Calculated properties

Q: What does r2SCAN meta-GGA give for S substituting for Si at the coincidence interface of Si-terminated CoSi2(111) with Ta-terminated WC-type TaN(0001) (one solute atom per 0.86 nm², matched at 7:12 surface cells, rotated by 10.9°, TaN strained by -2.2% and -2.2%) (remark: not checked against measurements; an idealized interface, with no sites tried inside the TaN; the conductor would break within itself first)?
A: The impurity segregation energy to the cleaved TaN face from substitutional solution in bulk CoSi2 (negative favours segregation) is -3.25 eV.